Computed values

single Cl-for-Ru substitution in the uppermost atomic plane of Ru(10-10), Cl displaced from the lattice site after relaxation by RPBE on rescaled rev-vdW-DF2 geometries (remark: the same calculation in rev-vdW-DF2 missed its lab check on pure metals; metastable, as the impurity lies lower away from the site) -> reaction energy for substituting Cl for Ru, consuming HCl(g) and yielding ½ H2(g) and Ru(s) -0.12 eV, seg. energy (ref. like site at depth 4.6 Å, negative favors this site) -5.03 eV